First-principles data

| Crystal | Symmetry | Method | Remark | Transverse elastic wave velocity in the polycrystal [km/s] | Debye characteristic temperature from elastic data [K] |
|---|---|---|---|---|---|
| CsRbRuCl₄Br₂ | #119 | MACE-MPA-0 (machine-learned potential) | - | 1.113 | 114.8 |
| Cd₃ZnTeSe₃ | #8 | Stillinger-Weber (force field) | - | 2.249 | 246.1 |
| BaSrNiO4 | Cmcm | PET-OMat-S (machine-learned potential) | - | 2.713 | 369.7 |
| Ba8Au2P2TeSeS2 | Pm | PET-OMAD-S (machine-learned potential) | - | 1.839 | 186.1 |
| IrCo₂NiGa₄ intermetallic | #166 | PBEsol | - | 2.381 | 346.1 |
| ordered BaMg₀.₇₅Cd₀.₂₅ | #229 | BEEF-vdW | - | 1.702 | 163.2 |
| TaTiRu₄Rh₂Al₄ | #107 | MACE-MPA-0 (machine-learned potential) | - | 3.404 | 466.4 |
| Nb₄V₃MoCr₁₆ intermetallic | #215 | PET-OMat-S (machine-learned potential) | - | 2.749 | 389.4 |
| LaIrRhO₆ (lanthanum iridium rhodium oxide) | #149 | MACE-MPA-0 (machine-learned potential) | not the ground state | 2.444 | 341.0 |
| Pd6AgGa2 | Fmmm | PBEsol | - | 2.107 | 289.3 |
| MnFe₂CoNi₂ intermetallic | #123 | PBEsol | - | 3.453 | 521.2 |
| Mg2PbSiP4 | I-4 | PET-OMat-S+D3(BJ) (machine-learned potential) | - | 2.773 | 324.0 |
| Au₆Sn₂Bi₃Sb (gold tin bismuth antimonide) | #38 | r2SCAN | - | 1.192 | 138.4 |
| Ta₅VPt₂ intermetallic | #115 | MACE-MPA-0 (machine-learned potential) | - | 2.540 | 331.3 |
| CuAg₃Ge₂S₆ | #1 | PET-OMAD-S (machine-learned potential) | - | 1.880 | 230.8 |
| BaPt₂Cu₂Au intermetallic | #66 | PET-OMAD-S (machine-learned potential) | - | 1.814 | 229.5 |
| Mg₂HgZnSeS₃ | #8 | PET-OMat-S (machine-learned potential) | - | 2.194 | 253.7 |
| Mg₆BiSbN | #216 | PET-MAD-S 1.6 (machine-learned potential) | - | 2.179 | 268.3 |
| Al₃B₃N₃SbP₂ | #157 | MACE-MPA-0 (machine-learned potential) | - | 3.866 | 548.2 |
| Ag₆SiGeTe₈ | #6 | PET-OMAD-S (machine-learned potential) | - | 1.252 | 136.1 |
| Pd5AuCu4 | Amm2 | EAM (force field) | doubtful: it relaxed to a cell whose proportions differ from the given one's by over 8% | 1.888 | 263.5 |
| Cd₃Mg₂ZnSe₅Te | #8 | PET-MAD-S 1.6+D3(BJ) (machine-learned potential) | - | 1.886 | 209.0 |
| Cs4CuNi3As4 | P1 | PET-OMat-S (machine-learned potential) | - | 1.540 | 162.2 |
| Cd2SiGePAs3 | P1 | r2SCAN | - | 2.616 | 301.4 |